DFT results

Formula, System, Method, Remark, Result
elementary step SiBr₃I* → SiBr₂I* + Br* on the Si-terminated (210) surface of TiSi (cell with b < c < a), -, rev-vdW-DF2, "this method missed its lab check; it probably has a faster way to split; no saddle, as the path falls straight to the products; the top lies below the separated reactants or products", energy of the proposed path's top above the adsorbed reactant -0.07 eV; energy of the proposed path's top relative to the gas-phase reactant -1.04 eV
a-InGaZnO (In:Ga:Zn = 5:1:6), "O atom (bonded to 2 In and 2 Zn; 2.41 Å from the defect) at interstitial H (charge +1; as a hydroxyl; nearest metals Zn at 2.4 Å, Zn at 2.6 Å, In at 2.7 Å, In at 2.9 Å and Zn at 3.0 Å)", r2SCAN, such values missed their lab check; a learned potential made the glass, quadrupole coupling C_Q of ¹⁷O -4.06 MHz; field-gradient asymmetry η 0.77
"hydroxylated α-Al2O3(0001), with 15.3 bridging OH per nm²", "C atom (in C4H12NSi; bonded to 2 H, N and C; one of 2 alike) of the adsorbed product of the step O-H* + SiH2(NEt2)2 → O-SiH2(NEt2)* + HNEt2, coverage 0.73 per nm²", HSE06 ΔSCF on r2SCAN+rVV10 geometries, not checked against measurements; the product may have lower forms, "core-level C 1s binding-energy shift (relative to C bonded to 2 H, N and C in gaseous SiH2(NEt2)2) -1.05 eV"
zinc blende GaP, "copper interstitial (Cuᵢ), charge +1, no free-carrier scattering, 1e20 defects/cm³", r2SCAN + T-matrix and Boltzmann transport, this method missed its lab check on dopants that give free carriers; the defect's scattering is probably a little low; may not be converged in the phonon mesh, lattice thermal conductivity at 300 K (free paths limited by boundaries to 20 nm) 6.07 W/(m K); lattice thermal conductivity at 300 K (free paths limited by boundaries to 100 nm) 12.3 W/(m K); lattice thermal conductivity at 300 K (free paths limited by boundaries to 1000 nm) 21.0 W/(m K)